Calculated properties

Within HSE06, Fe1 Sc4 Zn3 in P4/mmm is found to have a density of states within about 0.2 eV of the Fermi energy of 0.501 states/eV per atom.